Simulation summary

6-layer MoS2 in AbA BcB AbA CaC BcB CaC stacking, sites labeled bottom to top, uppercase for anions and lowercase for cations / HSE06 on r²SCAN+rVV10 geometries (remark: not checked against measurements) / share of the conduction band minimum on layer 5 from the bottom: 100 % / share of the conduction band minimum on layer 6 from the bottom: 0.00 %